formula & space group & case & functional & remark & substitution energy [eV] \\
\hline
InAlPAs & P3m1 & Si substituting for Al (site 1 of 3), 1 in 9 & PET-OMAD-S+D3(BJ) (machine-learned potential) & - & 0.94 \\
Cd3S2Se & Cm & Te substituting for Se (site 1 of 2), 1 in 6 & PET-MAD-S 1.6 (machine-learned potential) & - & 0.58 \\
VTaO5 & Pnma, no. 62 & Zr replacing Ta (Zr_{Ta}), substituted fraction x = 1/4 & SCAN & doubtful: it includes the strain energy of another functional's geometry & 0.88 \\
A-type Y2O3 & P-3m1 & La substituting for Y, 1 in 18 & r2SCAN meta-GGA & - & 0.61 \\
SnTaSe4 & P-3m1, no. 164 & Nb replacing Ta (Nb_{Ta}), substituted fraction x = 1/4 & rev-vdW-DF2 & - & -0.12 \\
TiTaGe2Si2 & C2 & Hf substituting for Ta, 1 in 6 & r2SCAN meta-GGA & - & -0.39 \\
ZrPCl & P3m1, no. 156 & Se replacing Cl (Se_{Cl}), doped at 1 in 9, biaxially strained by +2.4% in the (0001) plane & PBE+D3(BJ) & - & 1.62 \\
TiSn3S4Se4 & Cm & P substituting for S (site 2 of 3), 1 in 8 & GGA-PBEsol & - & 1.45 \\
HgKAs & P63/mmc, no. 194 & Ga replacing Hg (Ga_{Hg}), substituted fraction x = 1/8 & GGA-PBEsol & - & 0.29 \\
ordered W0.25Mo0.75S1.25Se0.75 & Cm, no. 8 & Re replacing Mo (Re_{Mo}) (site 1 of 3), substituted fraction x = 1/6 & GGA-PBE & doubtful: it includes the strain energy of another functional's geometry & 1.84 \\
InGa2N3 & P3m1, no. 156 & Mg replacing In (Mg_{In}), substituted fraction x = 1/4 & GGA-PBEsol & - & -0.59 \\
cubic Laves phase Cr2Nb & - & Ti replacing Nb (Ti_{Nb}), substituted fraction x = 1/8 & GGA-PBEsol & doubtful: it includes the strain energy of another functional's geometry & -0.43 \\
TiCuAl4 & Cmmm & Li substituting for Cu, 1 in 4 & GGA-PBEsol & - & 0.59 \\
Ru3LaSi2 & P6/mmm, no. 191 & Zr replacing La (Zr_{La}), substituted fraction x = 1/9 & MACE-MPA-0 (machine-learned potential) & doubtful & 0.72 \\
HfZrS4 & P-3m1 & As substituting for S (next to 3 Hf), under +1.5% of biaxial strain in the (0001) plane, 1 in 16 & r2SCAN meta-GGA & doubtful: it includes the strain energy of another functional's geometry & 3.07 \\
corundum-type indium(III) oxide & R-3c, no. 167 & Si replacing In (Si_{In}), substituted fraction x = 1/12 & r²SCAN+rVV10 & - & -0.69 \\
Au5Sb & R32, no. 155 & Sn replacing Sb (Sn_{Sb}), substituted fraction x = 1/4 & SCAN & doubtful: it includes the strain energy of another functional's geometry & -0.48 \\
W3GeSi5 & Fmm2 & V substituting for W (next to 1 Ge and 9 Si), 1 in 9 & GGA-PBE & doubtful: it includes the strain energy of another functional's geometry & -0.38 \\
ZrSiS & P4/nmm & Se substituting for S, 1 in 8 & TPSS & doubtful: it includes the strain energy of another functional's geometry & 0.52 \\
GeSb2Se2Te2 & R3m, no. 160 & Zn replacing Sb (Zn_{Sb}) (next to 6 Se), substituted fraction x = 1/8 & rev-vdW-DF2 & doubtful: it includes the strain energy of another functional's geometry & -0.19 \\
Zr6CN3 & R3, no. 146 & F replacing N (F_{N}) (site 1 of 3), substituted fraction x = 1/9 & SevenNet-0 (machine-learned potential) & - & -0.50 \\
Cd6S5Se & Cm, no. 8 & In replacing Cd (In_{Cd}) (site 1 of 6), substituted fraction x = 1/18 & PET-MAD-S 1.6+D3(BJ) (machine-learned potential) & - & 0.11 \\
rock-salt TiC & Fm-3m & Bi substituting for Ti, 1 in 16 & PET-MAD-S 1.6 (machine-learned potential) & - & 8.29 \\
Al2InP3 & P3m1, no. 156 & Sn replacing In (Sn_{In}), -2.4% biaxial strain in the (0001) plane (cubic {111}), 1 in 4 substituted & PET-MAD-S 1.6 (machine-learned potential) & - & 0.72 \\